Computed values

Crystal, Symmetry, System, Method, Remark, "r_min(Li–P), charge state q = +4 [Å]", Li dopant offset from the lattice site at q = +4 [Å]
AlInP₂, P4̄m2, Li-for-In substitution, DD-RSH-CAM, this charge state isn't settled, 2.54, 2.48